Calculated properties

- Ta6Zn7 (space group R-3m): HSE12s DOS within ~0.4 eV of EF 0.394 states/eV per atom
- Ti2NiAs (space group P-1): LDA DOS within ~0.4 eV of EF 0.879 states/eV per atom
- TiMo2Ge6 (titanium molybdenum germanide) (space group C222), arsenic on the germanium site (next to 5 Ge, 2 Mo and 3 Ti), 1 out of 24: vdW-DF2 DOS within ~0.4 eV of EF 0.434 states/eV per atom
- BaZrP2 (barium zirconium phosphide) (space group R-3m): LDA (remark: doubtful: the average over energy may be far from the value at the Fermi level itself, and can even change the other way) DOS within ~0.4 eV of EF 0.243 states/eV per atom
- intermetallic CoRhNi2Cu3 (space group P21/m): r2SCAN DOS within ~0.4 eV of EF 0.791 states/eV per atom, spin polarization around the Fermi energy -53.70 %, maximum site-projected spin moment 2.008 μ_B, ΔE_mix vs. R-3m Co2Ni2Cu3 and R-3m Rh2Ni2Cu3 0.145 meV atom⁻¹
- Hf2Zr2Ni3As8 (hafnium zirconium nickel arsenide) (space group P-4m2), lead on the arsenic site (site 4 of 4), doped with 12.5% lead: r²SCAN+rVV10 DOS within ~0.4 eV of EF 0.479 states/eV per atom
- PdAl (space group P213), Zr substituting for Pd, 1 in 16: LDA DOS within ~0.4 eV of EF 0.279 states/eV per atom
- TaSe2 (tantalum selenide) (space group P-6m2), yttrium on the tantalum site (site 3 of 3), doped with 6.25% yttrium: rVV10 DOS within ~0.4 eV of EF 0.641 states/eV per atom